Computed values

With HSE06, we obtain for Ca substituting for Al at the (01-12) twin boundary in corundum Al2O3 (charge -1, GB area of 0.98 nm² per solute atom) (remark: not checked against measurements; no finite-size charge correction) a segregation energy from a substitutional site in bulk Al2O3 (negative if bound) (most stable site) of -1.14 eV.